Calculations on a neutral Ti vacancy defect in ScTi2N2 (Immm) (Ti-rich growth conditions) with DFT-r2SCAN yield a formation energy of 3.5 eV.
Calculations on a neutral O vacancy defect in titanite-type CaAlTaO5 (8f site at (0.19, 0.44, 0.91), O-rich conditions) with DFT-r2SCAN yield a formation energy of 6.5 eV.
Calculations on a neutral Y vacancy defect in Y3RhIn5 (P-62m) (Y-rich growth conditions) with DFT-r2SCAN yield a formation energy of 3.6 eV.
With DFT-r2SCAN, we obtain for a neutral Cu vacancy defect in 3R-LaCuO2 (Cu-rich growth conditions) a formation energy of 1.8 eV.
Calculations on a neutral Ca vacancy defect in CaLaPt (F-43m) (Ca-rich growth conditions) with DFT-r2SCAN yield a formation energy of 0.5 eV.
With DFT-r2SCAN, we obtain for a neutral Ti vacancy defect in LaTi2Al20 (Fd-3m) (Ti-rich growth conditions) a formation energy of 2.8 eV.
With DFT-r2SCAN, we obtain for a neutral Se vacancy in Zn4Se3S (P-43m) (Se-rich) a formation energy of 3.9 eV.
With DFT-r2SCAN, we obtain for a neutral N vacancy in Ti4ON3 (Pm-3m) (N-rich) a formation energy of 3.0 eV.
Calculations on a neutral Cu vacancy in Sr3Cu2O5 (Immm) (Cu-rich) with DFT-r2SCAN yield a formation energy of 1.8 eV.
Calculations on a neutral Y vacancy in rock-salt YS (Fm-3m) (Y-rich) with DFT-r2SCAN yield a formation energy of 1.1 eV.
Calculations on a neutral Ag vacancy in Ag2CdSiSe4 (I-42m) (Ag-rich) with r²SCAN+rVV10 yield a formation energy of 0.3 eV.
With DFT-r2SCAN, we obtain for a neutral P vacancy defect in Si5O(PO4)6 (R-3) (P-rich growth conditions) a formation energy of 13.2 eV.
With DFT-r2SCAN, we obtain for a neutral Mg vacancy defect in Mg3Nb6O11 (P-3m1) (1a site (0, 0, 0), Mg-rich conditions) a formation energy of 3.4 eV.
With DFT-r2SCAN, we obtain for a neutral S vacancy in Mg2SeS (R-3m) (S-rich) a formation energy of 4.8 eV.
With DFT-r2SCAN, we obtain for a neutral Zn vacancy in Zn2SnGeN4 (I-4) (site 2c at 0 0.5 0.25, Zn-rich) a formation energy of 5.2 eV.
Calculations on a neutral O vacancy defect in Ca4Al2Si2O11 (C2) (4c site (0.17, 0.95, 0.52), under O-rich conditions) with DFT-r2SCAN yield a formation energy of 5.7 eV.
Calculations on a neutral Te vacancy defect in rhombohedral As2Te3 (6c site (0, 0, 0.22), under Te-rich conditions) with r²SCAN+rVV10 yield a formation energy of 1.0 eV.
Calculations on a neutral Ta vacancy defect in TaRu3 (P-6m2) (Ta-rich growth conditions) with DFT-r2SCAN yield a formation energy of 1.6 eV.
Calculations on a neutral Al vacancy in Al5C3N (P63mc) (site 2b at 1/3 2/3 0.3, Al-rich) with DFT-r2SCAN yield a formation energy of 3.0 eV.
Calculations on a neutral Si vacancy in SiB3 (Imma) (site 8h at 0 0.15 0.0, Si-rich) with DFT-r2SCAN yield a formation energy of 3.1 eV.
Calculations on a neutral Al vacancy defect in δ-Ni2Al3 (1a site (0, 0, 0), Al-rich conditions) with DFT-r2SCAN yield a formation energy of 3.3 eV.
Calculations on a neutral Nb vacancy defect in BaNb8O14 (Pbam) (8i site at (0.12, 0.58, 0.23), Nb-rich conditions) with DFT-r2SCAN yield a formation energy of 3.8 eV.
With DFT-r2SCAN, we obtain for a neutral Bi vacancy in Bi4Ti3O12 (Pc) (site 2a at 0.45 0.25 0.74, Bi-rich) a formation energy of 5.9 eV.
Calculations on a neutral Ag vacancy defect in Tl7Ag36Te22 (Fm-3m) (96k site at (0.13, 0.13, 0.26), Ag-rich conditions) with r²SCAN+rVV10 yield a formation energy of 0.5 eV.
Calculations on a neutral Si vacancy defect in liebenbergite (Ni2SiO4) (Si-rich growth conditions) with r²SCAN+U yield a formation energy of 12.2 eV.
Calculations on a neutral Al vacancy in Gd3Al5O12 (Ia-3d) (site 24d at 0.38 0 0.25, Al-rich) with DFT-r2SCAN yield a formation energy of 12.1 eV.
Calculations on a neutral In vacancy defect in In2S (P31m) (3c site (0.29, 0, 0), under In-rich conditions) with r²SCAN+rVV10 yield a formation energy of 0.2 eV.
With DFT-r2SCAN, we obtain for a neutral Si vacancy defect in LaRhSi2 (Cmcm) (4c site (0, 0.46, 0.25), under Si-rich conditions) a formation energy of 1.6 eV.
Calculations on a neutral O vacancy defect in MoO3 (Cmcm) (4c site (0, 0.22, 0.25), under O-rich conditions) with r²SCAN+rVV10 (remark: Another defect let the crystal relax to a form that is 9 meV per atom lower, so the crystal is unstable at 0 K, and these numbers are for the undistorted form) yield a formation energy of 0.5 eV.
Calculations on a neutral S vacancy defect in La3AgSnS7 (P6_3) (2b site (1/3, 2/3, 0.25), S-rich conditions) with DFT-r2SCAN yield a formation energy of 1.6 eV.
With DFT-r2SCAN, we obtain for a neutral Ge vacancy defect in TiGeSi (C2/c) (Ge-rich growth conditions) a formation energy of 1.8 eV.
With DFT-r2SCAN, we obtain for a neutral Sn vacancy defect in Ba5Ga5Sn (P-6m2) (Sn-rich growth conditions) a formation energy of 2.5 eV.